First-principles data

Compound & Symmetry & Functional & Formation energy relative to the convex hull [meV/atom] & Cohesive energy per atom [eV per atom] & Density ρ [g/cm3] \\
\hline
monoclinic C$_4$H$_3$BrN$_2$ & No. 14 & r2SCAN+rVV10 & 359 & 4.81 & 2.21 \\